Within r2SCAN+rVV10, a free-standing (010) film of 6 cation layers cut from polar orthorhombic (Pca21) Hf0.5Zr0.5O2 (polar axis c, Hf and Zr in alternate planes, with 1 × (O replaced by NH) on each face per 27 Å² cell) (remark: not checked against measurements; sensitive to the arrangement of H) is found to have an average metal–oxygen bond distance for O bonded to 4 cations on the side with the higher vacuum level of 2.20 Å and a mean QTAIM charge of O coordinated by 4 cations at the surface with the higher vacuum level of -1.35 e. a substrate-free ZrO2 film 5 cation layers thick, cut parallel to the (111) plane of the monoclinic P21/c crystal (double-sided HCl adsorption, 1 per side per 49 Å² cell) was studied in r2SCAN+rVV10 (remark: not checked against measurements), where its ⟨dM–O⟩ for surface μ_4-O equals 2.21 Å, its average Bader charge on surface O atoms bonded to 4 cations equals -1.34 e, its mean bond distance from surface OH to its 2 neighbouring cations equals 2.14 Å and its average Bader charge per surface OH group with 2 cation neighbors equals -0.70 e.